Computed values

When CaTi3S6 (space group P-31m) is calculated with DFT (r2SCAN), the volume is 21.1 Å³ per atom.